{"compound": "one Na atom on free-standing graphene with a six-atom hole (one ring) whose 6 rim atoms are replaced by O", "system": "where it lands", "method": "r²SCAN+rVV10", "remark": "this method missed its lab check", "magnitude of z relative to the sheet midplane [angstrom]": 0.00}
{"compound": "single Kr atom on free-standing nanoporous graphene (one hexagon of six C atoms removed, 6 pore-edge atoms substituted by O)", "system": "noncovalently adsorbed", "method": "r²SCAN+rVV10", "separation from the middle plane of the host sheet [angstrom]": 2.19, "lateral distance from the defect center [angstrom]": 0.00, "Bader effective charge of Kr [e]": 0.01, "shortest guest–sheet Kr–O distance [angstrom]": 3.58, "maximum displacement magnitude u_max among sheet atoms [angstrom]": 0.01, "net spin magnetisation [μ_B]": 0.00}
{"compound": "Sc (single atom) / free-standing pristine 1L 1H-MoSe2", "system": "at its landing site", "method": "r²SCAN+rVV10", "remark": "this method missed its lab check", "magnitude of z relative to the sheet midplane [angstrom]": 3.43}
{"compound": "lone sodium atom on a free-standing one-layer 1T-PtS2 membrane with two S vacancies, one in each face and as near each other as possible", "system": "transition state for permeation through the layer", "method": "r²SCAN+rVV10", "magnitude of z relative to the sheet midplane [angstrom]": 0.61, "Q_B(Na) [e]": 0.82, "Hirshfeld-partitioned spin magnetization on Na [μ_B]": 0.02, "M_tot [μ_B]": 1, "shortest Na-Pt distance [angstrom]": 2.56, "shortest Na-S distance [angstrom]": 2.83}